Computed values

rVV10 gives orthorhombic GeH3Cl (germyl chloride) in Cmc2_1 an E_form of -0.2 eV/atom.